{"formula": "clean Si(001)-2×1", "case": "reaction Si3H8(g) → Si3H7* + H* (dissociative adsorption) at neighbouring atoms of two dimers in one row (bare Si and bare Si), 2.36 nm² cell", "xc": "r²SCAN+rVV10", "d(Si–Si) at the TS (bond formed) [Å]": 2.89, "R(H-Si) in the transition-state geometry, new bond [Å]": 1.71, "transition-state interatomic distance of the Si–H bond broken in the reaction [Å]": 1.73, "lower bound on ν_imag at the transition state [cm^-1]": 130}